Formula	Symmetry	Method	Calculated band gap [eV]
La2YScO6	P-6m2	hybrid DFT (HSE06)	3.03